DFT results

A (010) slab of lithium metatantalate (Cmcm) (7.5 Å thick film) was studied in DFT-PBE, where its work function equals 4.99 eV. Within DFT-PBE, a (11$\bar{2}$0) slab of CoAl (P$\bar{6}$m2) (4.1 Å thick film) is found to have a work function of 3.87 eV. A (110) slab of CdAg (Pm$\bar{3}$m) (11.7 Å thick film) was studied in PW91, where its work function equals 4.30 eV. Within HSEsol, a Cl$_\text{Se}$ center in a sheet of MoSSe (14.3% Cl-doped) (remark: doubtful) is found to have a work function of 3.92 eV. A (110)-oriented film of RuHf (about 9 Å thick, with zirconium in place of the outermost hafnium) was studied in PBE+SOC, where its work function equals 3.77 eV. Within WC, a (100) slab of TiSi2-type titanium digermanide (11.2 Å thick film) is found to have a work function of 4.07 eV. A (010) slab of Al$_3$CuCoRu (Amm2) (4.1 Å thick film) was studied in DFT-PBEsol, where its work function equals 4.76 eV. A (100) slab of MnP-type nickel monogermanide (5.4 Å thick film) was studied in DFT-PBEsol, where its work function equals 4.53 eV. Within DFT-PBEsol, a (110) slab of Fe$_2$VTi (P4/mmm) (8.1 Å thick film) (remark: doubtful) is found to have a work function of 4.52 eV. A freestanding sheet of ordered NbS$_{0.5}$Te$_{1.5}$ was studied in DFT-PBEsol (remark: doubtful), where its work function equals 5.03 eV. Within DFT (LDA), P substituting for S in a sheet of ZrSSe (1 in 12) (remark: doubtful) is found to have a work function of 6.29 eV. A (110) slab of CrW$_2$NbP$_2$ (P4mm) (4.5 Å thick film) was studied in PBE+rVV10L (remark: doubtful), where its work function equals 4.68 eV. A freestanding sheet of ordered In$_{0.5}$Ga$_{0.5}$O (R3m) (4 monolayers) was studied in PBE+D3(BJ) (remark: doubtful), where its work function equals 5.24 eV. Within r²SCAN+SOC, a (100) slab of Rh$_2$Ru$_5$ (C2/m) (8.8 Å thick film) is found to have a work function of 4.76 eV. Within DFT-PBEsol, a (0001) slab of Ni$_9$Fe$_2$Mn (P$\bar{3}$m1) (6.1 Å thick film) is found to have a work function of 5.17 eV. A (100) slab of Ti$_3$CN$_2$ (C2/m) (9.0 Å thick film) was studied in DFT-r2SCAN, where its work function equals 3.57 eV. Within MS2, a (100) slab of cobalt monophosphide (Pnma) (12.5 Å thick film) is found to have a work function of 5.11 eV. A (11$\bar{2}$0) slab of CoPtO$_2$ (R$\bar{3}$m) (7.0 Å thick film) was studied in DFT-PBEsol, where its work function equals 4.62 eV. A (11$\bar{2}$0) slab of NiCoRu (P3m1) (6.4 Å thick film) was studied in vdW-DF-cx, where its work function equals 4.24 eV. A (11$\bar{2}$0) slab of Nb$_2$CN (P3m1) (6.6 Å thick film) was studied in DFT-PBE, where its work function equals 3.75 eV. As substituting for Se in a sheet of FeSe (5.56% As) was studied in DFT-r2SCAN (remark: doubtful), where its work function equals 4.54 eV. A (001) slab of rocksalt cadmium(II) oxide (21.5 Å thick film) was studied in DFT-PBE, where its work function equals 4.99 eV. A (10$\bar{1}$1) slab of iron sesquioxide (R$\bar{3}$c) (5.8 Å thick film) was studied in DFT-PBEsol, where its work function equals 5.20 eV. In experiments on Fe2O3 (γ, spinel type, Fd-3m), the work function is 3.9 eV. A (11$\bar{2}$0) slab of hafnium monosilicide (P6$_3$/mmc) (13.1 Å thick film) was studied in DFT-PBE, where its work function equals 4.34 eV.